{"compound": "Cu2S", "space_group": "P43212", "method": "AMSET without the carriers' screening of phonons (r2SCAN's bands fitted to HSE06's, with spin-orbit coupling)", "fraction of hole scattering due to polar phonons in the pure crystal at 600 K [%]": 88, "AMSET p-type PF_best/PF_worst at 600 K and the optimal doping for the best axis": 1.7, "AMSET best-axis power factor S²σ at optimal hole doping at 600 K [μW/(cm K²)]": 51.2, "electrical conductivity σ computed with AMSET for 10¹⁹ cm⁻³ hole doping at 600 K [S/cm]": 10, "hole mobility at p = 10¹⁹ cm⁻³ and 600 K (AMSET) [cm² V⁻¹ s⁻¹]": 6}
{"compound": "wurtzite GaN", "space_group": "P63mc", "method": "phonons at Γ and the response to a field (r2SCAN)", "AMSET input static dielectric constant ε_0": 9.9, "ħω_po [meV]": 91}
{"compound": "RbMgBO3", "space_group": "P213", "system": "(110) surface", "method": "DFT (r2SCAN)", "IP [eV]": 4.11}
{"compound": "Ba4Ta6O19", "space_group": "I23", "method": "r2SCAN+rVV10", "density ρ [g/cm^3]": 7.33, "energy above the lowest-energy combination of other phases [meV/atom]": 49, "atomisation energy per atom [eV per atom]": 7.16}